We ran r²SCAN on an O atom (bonded to 2 In and 2 Zn; 3.59 Å from the defect) at an O vacancy (charge 0; the missing O was bonded to 3 In and 1 Zn; nearest metals In at 1.7 Å, Zn at 2.0 Å, In at 2.5 Å, In at 2.9 Å and In at 2.9 Å) in reduced-density amorphous InGaZnO4 (ρ = 5.53 g cm⁻³) (remark: not checked against measurements; a learned potential made the glass; with the core hole its sign may differ) and found that its O 1s binding energy shift in the initial-state approximation, relative to the O mean in the pristine film is -0.07 eV and its initial-state O 1s core-level shift (CLS) from the same atom's binding energy in the pristine structure is -0.44 eV.